Computed values

| Crystal | Method | D(E) averaged from about 0.2 eV below to about 0.2 eV above EF [states/eV per atom] | avg. Fermi velocity vF [10⁵ m/s] |
|---|---|---|---|
| B2 NiAl | LDA (VWN) | 0.408 | 7.112 |